Formula, Symmetry, Theory, Result
Sc6IrAu5, Cmmm, r2SCAN, interband imaginary permittivity ε″ at 0.5 eV 63; interband imaginary permittivity ε″ at 0.75 eV 23; interband imaginary permittivity ε″ at 1 eV 13; interband imaginary permittivity ε″ at 1.25 eV 9.0; interband imaginary permittivity ε″ at 1.5 eV 7.6; interband imaginary permittivity ε″ at 2 eV 6.0
La3MgO, Cmmm, r2SCAN+rVV10, free-carrier plasma frequency 2.90 eV; root-mean-square Fermi velocity 3.36 ×10⁵ m/s; ρ0λ product 20.7 ×10⁻¹⁶ Ω m²; minimum plasma energy ħω_p 2.56 eV; largest principal value of ωp 3.13 eV; ρ0λ along the best axis 18.6 ×10⁻¹⁶ Ω m²